| compound | space group | system | method | remark | work function [eV] | experimental value |
|---|---|---|---|---|---|---|
| GaMg2 (10-10) surface | P-62m | thickness t = 13.4 Å | v2-sregTM | doubtful | 3.90 | - |
| Pt2TaMg | - | (110)-oriented slab, film thickness ~12 Å | HSE06 | - | 4.46 | - |
| Ru2EuAs2 | - | (101)-oriented slab, t ≈ 8 Å, outermost As atoms replaced with Sb | PBEsol+U | - | 4.57 | - |
| GaZnMn2 (1 1 0) surface | Fm-3m | thickness t = 4.1 Å | r2SCAN+rVV10 | - | 4.29 | - |
| Pd2MgAs (0 0 1) surface | Cmcm | thickness t = 14.4 Å | v2-sregTM | - | 4.12 | - |
| Sn2Al2Ba3 | - | (100)-oriented slab, film thickness ~11 Å | rev-vdW-DF2 | - | 3.25 | - |
| Mn5Si | P4/mmm | (110) surface, 5.8 Å film | r²SCAN | doubtful | 4.04 | - |
| Y2Ni2Sn | - | (010) film, about 11 Å thick | HISS | - | 3.68 | - |
| InZnLaMg (1 1 0) surface | F-43m | thickness t = 7.7 Å | HSE06 | - | 3.78 | - |
| Pd2Mo (0001) surface | R-3m | thickness t = 13.4 Å | r²SCAN | - | 4.18 | - |
| AlPt2Hf2Sb (1 1 0) surface | I-42d | thickness t = 6.6 Å | vdW-DF-cx | - | 3.87 | - |
| Sn3Pd2RhY2La (0 1 0) surface | Amm2 | thickness t = 19.4 Å | PBEsol | - | 3.34 | - |
| SnZn2Mg3 (1 1 0) surface | P4/mmm | thickness t = 9.4 Å | r²SCAN | - | 3.75 | - |
| In2La6Sb (10-10) surface | P-62m | thickness t = 22.6 Å | LDA | - | 3.07 | - |
| NiCoFe3 | - | (11-20)-oriented slab, t ≈ 7 Å, outermost Fe atoms replaced with Al | PBEsol | - | 4.26 | - |
| Ni2Si (10-10) surface | P-62m | thickness t = 16.6 Å | HSE06 | - | 4.93 | Ni2Si (Pnma): work function = 4.94 eV |
| PdHf2P2 (11-20) surface | P63/mmc | thickness t = 7.8 Å | r2SCAN+SOC | - | 4.34 | - |
| Y6Ga2Al | P-62m | (10-10) surface, 6.7 Å film | r²SCAN | - | 2.91 | - |
| ordered Zr0.5Ti0.5B2 (11-20) surface | P6/mmm | thickness t = 7.7 Å | LDA | - | 4.48 | - |
| In5Y4Sr (1 0 1) surface | P4/mmm | thickness t = 11.1 Å | HSE06 | - | 3.28 | - |
| Ru3Rh | Imm2 | (100) surface, 6.7 Å film | r²SCAN | - | 4.49 | - |
| Sn3Ge5C2 | Imm2 | (100) surface, 7.7 Å film | r2SCAN+rVV10 | - | 4.56 | - |
| Cu2Ni (10-10) surface | P-3m1 | thickness t = 10.8 Å | r²SCAN | - | 4.70 | - |
| PtLu2 (0 1 0) surface | Pnma | thickness t = 9.2 Å | r2SCAN+SOC | - | 3.28 | - |